DFT results

## 4H-SiC [P63mc], B on Si's site next to Ga on Si's site, 4H polytype, charge -1, spin 1/2, on the hexagonal site of Si and the hexagonal site of Si, about C1 symmetry, nucleus: Si with 4 C at 1.89 to 1.90 Å, 1.89 Å from the atom with the most spin
PBEsol on HSE06 geometries results
spin-up minus spin-down electron count in the atom's Voronoi cell: 0.010 electrons

## monoclinic hafnium oxide, Al-Si pair (Al_Hf–Si_Hf), charge 0, spin 1/2, about C1 symmetry, nucleus: Hf with 7 O at 2.03 to 2.32 Å, 2.14 Å from the atom with the most spin
HSE06 results
remark: a lower, rearranged state exists
spin-up minus spin-down electron count in the atom's Voronoi cell: -0.005 electrons
d-orbital spin population in the atom's PAW sphere: -0.004 electrons